| Formula | Space group | System | Method | Result |
|---|---|---|---|---|
| chalcopyrite CuGaTe2 | - | interstitial hydrogen atom (H(i)) | DD-RSH-CAM | transition level (1+/1−) above Ev 0.67 eV; transition level (1+/1−) below Ec 1.06 eV |
| orthorhombic AgVO3·H2O | No. 62 | hydrogen interstitial (H(i)) | HSE | donor level (1+/0) above Ev 1.75 eV; donor level (1+/0) below Ec 1.59 eV |